* hexagonal WSSe (P-6m2, No. 187), Nb(W) (next to 6 S), 1 in 8: MACE-MPA-0+D3(BJ) (machine-learned potential) ΔE_sub -0.58 eV
* trigonal TiPtSe4 (P-3m1, No. 164), Sb(Ti), 1 in 4: PBE+D3(BJ) a-axis lattice constant 3.724 angstrom, c 10.59 angstrom, doped-site bond distance d_avg, averaged over the 6 nearest neighbours 2.738 angstrom, atomic volume change ΔΩ/Ω0 2.554 %
* W2MoSiGe5 (C2): SevenNet-0 (machine-learned potential) E_f -0.12 eV per atom
* ZrTiSe2Te2 (Pm), Cl substituting for Se (next to 2 Ti and 1 Zr), 1 in 8: PBE+D3(BJ) a-axis lattice constant 6.270 angstrom, b 3.687 angstrom, c 6.387 angstrom, doped-site bond distance d_avg, averaged over the 3 nearest neighbours 2.611 angstrom, atomic volume change ΔΩ/Ω0 0.308 %
* R-niobium(V) oxide (100) surface (C2/m, No. 12), 19.3 Å film: DFT (LDA) valence band maximum below the vacuum level 6.12 eV [expt.: Nb2O5 (phase not stated): ionisation energy = 7.79 eV]
* hexagonal Mo2S3Se (P-6m2, No. 187): rev-vdW-DF2 a-axis lattice constant 3.199 angstrom, c 25.01 angstrom
* C (Fd-3m), (110) surface, 8.8 Å film, hydrogen-capped: PBE0@PBE valence band maximum below the vacuum level 4.04 eV
* β-silicon nitride (0001) surface, 5.8 Å film: optB88-vdW electron affinity χ 4.00 eV [expt.: Si3N4 (amorphous): electron affinity = 2 eV]
* tetragonal LaIrSi3 (100) surface (I4mm, No. 107), 4.3 Å film: DFT (PBEsol) (remark: doubtful: it includes the strain energy of another functional's geometry) specific surface energy 1.54 J/m^2
* monoclinic In3Ga2Al3N8 (Pm, No. 6), C(N) (site 5 of 8), 12.5% C: DFT (r2SCAN) (remark: doubtful) total magnetization of the cell 0.104 μ_B, largest on-site spin moment 0.058 μ_B
* beta-Sn-type indium(III) antimonide, Hg(In), under -1% of biaxial strain in the (001) plane, 6.25% Hg: BLYP DOS near EF (about ±0.4 eV) 0.417 states/eV per atom
* hexagonal Ti4GaAlC2 (P-6m2, No. 187), Si(C), 1 in 8: DFT (PBEsol) DOS near EF (about ±0.4 eV) 0.430 states/eV per atom
* orthorhombic ScInO3 (Pna21, No. 33): hybrid DFT (HSE06) theoretical band-gap energy 4.23 eV
* alpha-dicobalt silicide (100) surface, 7.3 Å film: DFT (PBE) magnetic moment per atom 0.54 μB per atom
* trigonal SnGe5C6 (P31m, No. 157): DFT (PBEsol) compression modulus 176 GPa
* trigonal InAlN2 (P3m1, No. 156): DFT (PBE) theoretical band-gap energy 1.08 eV [expt.: Al0.5In0.5N (alloy, wurtzite, P63mc): optical gap = 2.56 eV (film, sputtered on sapphire, degenerate n-type 10^20-10^21 cm-3, Burstein-Moss shifted)]
* tetragonal Th3Ge2 (P4/mbm, No. 127): DFT (r2SCAN) E_f -0.76 eV per atom
* Ga3Al3As3SbP2 (P31m), Sn substituting for Ga, 1 in 9: DFT (r2SCAN) (remark: doubtful) ΔE_sub 1.60 eV
* Li2GaAlO4 (C2/m): PBE+D3(BJ) theoretical band-gap energy 4.87 eV
* LiCaN (Pnma): DFT (PBEsol) theoretical largest Eg near the Fermi energy 1.508 eV, theoretical occupied-unoccupied gap 1.508 eV
* α-gallium(III) oxide: rSCAN theoretical minimum vertical band gap 3.173 eV [expt.: smallest direct gap = 5.3 eV (α (corundum))]
* rhombohedral GaAlN2 (R3m, No. 160), Ga(Al) (q = 0), 28-atom cell, from the pure elements: PET-OMat-S (machine-learned potential) energy of formation 1.84 eV
* CsEuSi4 (Pmmm), Sn substituting for Si (8-fold site), 1 in 16: DFT (PBEsol) a-axis lattice constant 3.918 angstrom, b 4.284 angstrom, c 9.630 angstrom, doped-site bond distance d_avg, averaged over the 2 nearest neighbours 2.556 angstrom, atomic volume change ΔΩ/Ω0 2.036 %
* cubic Zn4SeS3 (P-43m, No. 215): PET-MAD-S 1.6 (machine-learned potential) cell volume per atom 20.4 Å³ per atom
* zeta′-Ag2Ga (10-10) surface, 6.8 Å film: DFT (PBE) (remark: doubtful) DOS near EF (about ±0.2 eV) 0.426 states/eV per atom
* tetragonal Ba3SrF4Cl4 (I4mm, No. 107): DFT (PBE) hole effective mass mh* harmonically averaged over directions 1.798 mₑ, G_VRH 18.18 GPa, Young's modulus (Voigt–Reuss–Hill average) 47.65 GPa, maximum zone-centre phonon frequency ω_max of the modelled cell 287.4 cm^-1, energy of mixing ΔE_mix (reference states: SrFCl and BaFCl, both in space group P4/nmm) 7.345 meV atom⁻¹, Poisson's ratio (Voigt–Reuss–Hill average) 0.311
* tetragonal GeSi5 (I-4m2, No. 119): PET-OMat-S (machine-learned potential) cell volume per atom 20.9 Å³ per atom
* rhombohedral MnNiTi2O6 (R3, No. 146): DFT (PBE) theoretical occupied-unoccupied gap 0.471 eV
* hexagonal WSiC2 (P63mc, No. 186): SevenNet-l3i5 (machine-learned potential) compression modulus 291 GPa
* monoclinic AgPS3 (110) surface (C2/m, No. 12), 11.3 Å film: HSE06@PBE theoretical minimum vertical band gap 2.801 eV
* orthorhombic HfSnSi2O8 (Imm2, No. 44): DFT (PBE) (remark: doubtful: it includes the strain energy of another functional's geometry) energy of mixing ΔE_mix (reference states: SnSiO4 and HfSiO4, both in space group I41md) 3.236 meV atom⁻¹
* trigonal InAlNSb (11-20) surface (P3m1, No. 156), 3.9 Å film: PET-OMAD-S (machine-learned potential) specific surface energy 0.23 J/m^2